tetragonal KBa2CoO5 (potassium barium cobalt oxide) [I4/mcm] / r2SCAN+U / maximum local moment m_max: 2.80 Bohr magnetons / net magnetization: 0.38 T / Fermi-level spin polarization magnitude: 54 % / energy change from FM to the most stable non-FM ordering: 64 meV per magnetic atom
tetragonal LuCo4B4 (lutetium cobalt boride) [P42/nmc] / PBE / calculated band gap Eg: 0.00 eV